Q: What does DFT-PBEsol give for B4NP2As in Cm (remark: without LO-TO splitting)?
A: The top zone-centre optical mode is 997 1/cm.

Task: estimate the DFT-PBEsol result for Li incorporated on the Al sublattice (site 1 of 2) in D022 titanium trialuminide (on 1 of 27 sublattice sites).
Answer: density of states N(E) averaged over approximately EF ± 0.4 eV 0.526 states/eV per atom

Q: What does DFT-HSE06 give for SrPdSb in I4_1md?
A: The density of states N(E) averaged over approximately EF ± 0.4 eV is 0.360 states/eV per atom.

Task: estimate the DFT-PBEsol result for Ag2Au2AsF in Fdd2 (remark: without LO-TO splitting).
Answer: top zone-centre optical mode 263 1/cm

Task: estimate the DFT-r2SCAN result for a (11-20)-oriented slab of TiAuAl (approx. thickness 9 Å, In instead of the outermost Al).
Answer: work function 4.52 eV

Task: estimate the DFT-HSE06 result for a (100)-oriented slab of La2Rh2Pd (with a thickness of about 9 Å, orientation given in the ordered crystal's own axes).
Answer: calculated electronic band gap 0.00 eV

Task: estimate the PET-OMat-S (machine-learned potential) result for Ga incorporated on the Al sublattice (8-fold site) in Ir5ZnAl4 in P4/mmm (on 1 of 16 sublattice sites).
Answer: energy of substitution 1.22 eV

Q: What does DFT (LDA) give for Ca4HfPtO8 in P2/m?
A: The CBM effective mass is 1.27 m₀.

Q: What does DFT (LDA) give for ordered Sn0.5Si3Ge1.5C2 in Cm?
A: The density of states N(E) averaged over approximately EF ± 0.4 eV is 0.155 states/eV per atom.

Task: estimate the optB88-vdW result for a neutral interstitial N atom in Ca2Pt3Zn in R-3m (24-atom host supercell).
Answer: density of states N(E) averaged over approximately EF ± 0.4 eV 0.364 states/eV per atom

Q: What does DFT-PBEsol give for a neutral Rh monovacancy in Rh2AuIn in P4/mmm (32-atom host supercell)?
A: The density of states N(E) averaged over approximately EF ± 0.4 eV is 0.806 states/eV per atom.

Q: What does DFT-PBEsol give for the (10-10) facet of Hf6VAs2 in P-62m (film thickness 19.1 Å)?
A: The density of states N(E) averaged over approximately EF ± 0.2 eV is 0.886 states/eV per atom.

Task: estimate the DFT-HSE06 result for the (11-20) facet of scandium(III) telluride in R-3 (film thickness 10.6 Å).
Answer: ionization energy 5.96 eV

Q: What does DFT-PBEsol give for PbCd3Se3S in Cm?
A: The V/N is 27.8 Å³/atom.

Task: estimate the r2SCAN+rVV10 result for Cr incorporated on the Cd sublattice in cadmium cyanamide in R-3m (on 1 of 8 sublattice sites).
Answer: M_tot per cell 4 Bohr magnetons and maximum atom-resolved spin moment 3.376 Bohr magnetons

Task: estimate the DFT-PBEsol result for the (10-10) facet of La3RhPt2Sn3 in P-62m (film thickness 13.1 Å).
Answer: work function 2.85 eV

Q: What does DFT-PBEsol give for a (001)-oriented slab of ScTi3 (approximately 9 Å in thickness, {0001}-oriented in the parent hexagonal frame, yttrium in place of the outermost scandium)?
A: The calculated electronic band gap is 0.00 eV.

Task: estimate the optB88-vdW result for the (11-20) facet of La2RuSi in R3m (film thickness 4.2 Å).
Answer: work function 3.45 eV

Q: What does PBEsol+DMFT give for Hf2VS3Se3 in P1?
A: The maximum dynamically screened moment of a d shell in the paramagnetic state is 1.190 Bohr magnetons and the largest instantaneous d-shell magnetic moment is 2.014 Bohr magnetons.

Task: estimate the PBEsol+D3(BJ) result for a neutral K monovacancy in KHg2AlS4 in I222 (32-atom host supercell).
Answer: calculated largest gap near EF 1.741 eV and calculated energy separation between the highest filled and lowest empty states 0.000 eV

Q: What does DFT-HSE06 give for As incorporated on the Al sublattice in zinc aluminate spinel in Fd-3m (on 1 of 16 sublattice sites)?
A: The calculated largest gap near EF is 4.006 eV and the calculated energy separation between the highest filled and lowest empty states is 4.006 eV.

Q: What does DFT-PBEsol give for the (010) facet of BiAsS3 in Pnma (film thickness 5.7 Å)?
A: The ionization energy is 5.60 eV.

Task: estimate the DFT-HSE06 result for the (100) facet of BaGa in I4/mmm (film thickness 3.7 Å).
Answer: density of states N(E) averaged over approximately EF ± 0.2 eV 0.800 states/eV per atom

Q: What does DFT-r2SCAN give for Fe incorporated on the Ru sublattice in V5RuGe2 in P-4m2 (on 1 of 4 sublattice sites)?
A: The energy of substitution is 1.19 eV.